BNbO4(110) slab (F-43m), slab thickness = 13.4 Å / HSE06 / IP: 7.5 eV